DFT results

1. orthorhombic Co$_{2}$Ni$_{9}$(010) surface [Cmcm, #63]: DFT-r2SCAN r2SCAN E$_{ads}$(H$_{2}$O, molecular) -0.48 eV
2. trigonal Cs$_{2}$BeSiH$_{6}$ [P3m1, #156]: DFT-r2SCAN density 2.42 g/cc, decomposition energy (negative if stable) 46 meV atom⁻¹, cohesive energy 2.63 eV per atom
3. cubic ordered Ge$_{0.625}$Si$_{0.375}$(310) surface [P$\bar{4}$3m, #215]: DFT-r2SCAN surface energy 1.33 J/m²
4. TiNbAl2 [Amm2]: DFT-r2SCAN elastic shear modulus 60 GPa, elastic modulus 157 GPa